Calculated properties

an O vacancy near the interface of SiO2 on 4H-SiC(11-20), 0.6 Å into the amorphous SiO2 from interface 1, at a site bonded to 2 Si by r2SCAN (remark: one site in one model; one charge is only metastable; the same calculation in HSE06 missed its lab check) => thermodynamic charge-state transition energy (+2/+1) measured from the valence band top of 4H-SiC -0.57 eV, thermodynamic charge-state transition energy (+1/0) measured from the valence band top of 4H-SiC -0.09 eV